First-principles data

tetragonal CuAgGa2Se4 [I-4]; r²SCAN; volumetric mass density 5.577 g/cm³; ⟨dNN⟩ 2.451 Å; unit-cell parameter a 5.785 Å; unit-cell parameter c 11.15 Å; mean bond length at the Cu site for 4-fold coordination 2.433 Å; mean bond length at the Ag site for 4-fold coordination 2.614 Å
AlInAsSb [R3m]; r²SCAN; volumetric mass density 4.861 g/cm³; ⟨dNN⟩ 2.558 Å; unit-cell parameter a 4.348 Å; unit-cell parameter c 21.19 Å; mean bond length between the In site and its 4 nearest neighbours 2.704 Å
tetragonal BaSrCl4 [P4/mmm], 1:1 superlattice; r²SCAN; volumetric mass density 3.306 g/cm³; ⟨dNN⟩ 3.076 Å; unit-cell parameter a 5.059 Å; unit-cell parameter c 7.197 Å; mean bond length at the Sr site for 8-fold coordination 3.062 Å; mean bond length at the Ba site for 8-fold coordination 3.148 Å
tetragonal Mo2Si [P4/nmm]; r²SCAN; volumetric mass density 8.164 g/cm³; ⟨dNN⟩ 2.536 Å; unit-cell parameter a 3.622 Å; unit-cell parameter c 6.822 Å; avg. 1NN shell distance (Mo site) 2.601 Å
orthorhombic CsRb2AuF4 [Imm2]; r²SCAN; volumetric mass density 5.445 g/cm³; ⟨dNN⟩ 2.542 Å; unit-cell parameter a 3.833 Å; unit-cell edge length b 6.785 Å; unit-cell parameter c 13.53 Å; mean bond length between the Au site and its 4 nearest neighbours 2.343 Å
orthorhombic BeCd3Se2Te2 [Pmm2]; r²SCAN; volumetric mass density 5.508 g/cm³; ⟨dNN⟩ 2.605 Å; unit-cell parameter a 4.262 Å; unit-cell edge length b 4.303 Å; unit-cell parameter c 12.49 Å; mean bond length between the Cd site and its 4 nearest neighbours 2.726 Å
cubic magnesium metastannate [Pm-3m]; HSE; volumetric mass density 5.050 g/cm³; ⟨dNN⟩ 2.152 Å; unit-cell parameter a 3.975 Å; mean bond length between the Mg site and its 12 nearest neighbours 2.811 Å
cubic FrCsAgGaF6 [F-43m]; r²SCAN; volumetric mass density 6.208 g/cm³; ⟨dNN⟩ 2.219 Å; unit-cell parameter a 8.848 Å; mean bond length at the Fr site for 12-fold coordination 3.143 Å; mean bond length at the Cs site for 12-fold coordination 3.143 Å
ScAlN2 [P4/nmm]; r²SCAN; volumetric mass density 4.143 g/cm³; ⟨dNN⟩ 2.007 Å; unit-cell parameter a 3.081 Å; unit-cell parameter c 8.440 Å; mean bond length between the Al site and its 6 nearest neighbours 2.115 Å
triclinic Hg2SiSeS3 [P1]; r²SCAN; volumetric mass density 5.933 g/cm³; ⟨dNN⟩ 2.287 Å; unit-cell parameter a 5.508 Å; unit-cell edge length b 5.551 Å; unit-cell parameter c 6.715 Å; average distance between each S atom and its closest neighbour 2.136 Å
tetragonal Ru2Ga3 [I4/mmm]; r²SCAN; volumetric mass density 9.912 g/cm³; ⟨dNN⟩ 2.576 Å; unit-cell parameter a 3.112 Å; unit-cell parameter c 14.23 Å; mean bond length between the Ga site and its 14 nearest neighbours 2.793 Å
CsVTe2 [C2/c]; r²SCAN; volumetric mass density 4.393 g/cm³; ⟨dNN⟩ 2.949 Å; unit-cell parameter a 8.251 Å; unit-cell edge length b 13.69 Å; unit-cell parameter c 6.400 Å; conventional unit-cell parameter β 113.3 deg
orthorhombic LaPd4Au [Cmmm]; r²SCAN; volumetric mass density 11.14 g/cm³; ⟨dNN⟩ 2.762 Å; unit-cell parameter a 5.359 Å; unit-cell edge length b 9.378 Å; unit-cell parameter c 4.519 Å; mean bond length between the Au site and its 8 nearest neighbours 2.742 Å
rhombohedral In3Al4P4As3 [R3m]; r²SCAN; volumetric mass density 4.005 g/cm³; ⟨dNN⟩ 2.448 Å; unit-cell parameter a 4.059 Å; unit-cell parameter c 69.82 Å; mean bond length between the Al site and its 4 nearest neighbours 2.448 Å
YIn2SbTe6 [Pm]; r²SCAN+rVV10; volumetric mass density 6.023 g/cm³; ⟨dNN⟩ 2.922 Å; unit-cell parameter a 7.627 Å; unit-cell edge length b 4.225 Å; unit-cell parameter c 10.52 Å; conventional unit-cell parameter β 101.3 deg
tetragonal Au2Pd [I4/mmm]; GGA-PBEsol; volumetric mass density 17.03 g/cm³; ⟨dNN⟩ 2.775 Å; unit-cell parameter a 3.370 Å; mean bond length between the Pd site and its 10 nearest neighbours 2.795 Å
orthorhombic Zr3Pd2PtZn3In3 [Imm2]; r²SCAN; volumetric mass density 9.490 g/cm³; ⟨dNN⟩ 2.811 Å; unit-cell parameter a 4.647 Å; unit-cell edge length b 13.95 Å; unit-cell parameter c 6.596 Å; mean bond length at the Pt site for 8-fold coordination 2.843 Å
CsAu2RhCl6 [R-3]; r²SCAN; volumetric mass density 4.608 g/cm³; ⟨dNN⟩ 2.486 Å; unit-cell parameter a 6.747 Å; unit-cell parameter c 23.11 Å; mean bond length between the Au site and its 6 nearest neighbours 2.973 Å
trigonal RbMoSeO6 [P312]; r²SCAN; volumetric mass density 4.157 g/cm³; ⟨dNN⟩ 1.987 Å; unit-cell parameter a 5.131 Å; unit-cell parameter c 6.244 Å; mean bond length between the Se site and its 6 nearest neighbours 1.862 Å
KLi2BiS4 [I-42m]; r²SCAN; volumetric mass density 3.268 g/cm³; ⟨dNN⟩ 2.562 Å; unit-cell parameter a 6.785 Å; unit-cell parameter c 8.614 Å; mean bond length between the Bi site and its 4 nearest neighbours 2.454 Å
MgHg2ZnTe3S [Cm]; HSE; volumetric mass density 6.154 g/cm³; ⟨dNN⟩ 2.560 Å; unit-cell parameter a 8.883 Å; unit-cell edge length b 8.876 Å; unit-cell parameter c 7.601 Å; conventional unit-cell parameter β 125.3 deg
tetragonal RhIn2 [I4/mcm]; GGA-PBEsol; volumetric mass density 9.419 g/cm³; ⟨dNN⟩ 2.748 Å; unit-cell parameter a 6.369 Å; unit-cell parameter c 5.781 Å; mean bond length at the In site for 15-fold coordination 3.236 Å
CdZnAl4O8 [F-43m]; r²SCAN; volumetric mass density 4.917 g/cm³; ⟨dNN⟩ 1.935 Å; unit-cell parameter a 8.237 Å; mean bond length between the Al site and its 6 nearest neighbours 1.928 Å
tetragonal In2BP3 [I-4m2]; GGA-PBEsol; volumetric mass density 4.601 g/cm³; ⟨dNN⟩ 2.302 Å; unit-cell parameter a 3.746 Å; unit-cell parameter c 17.15 Å; mean bond length between the In site and its 4 nearest neighbours 2.487 Å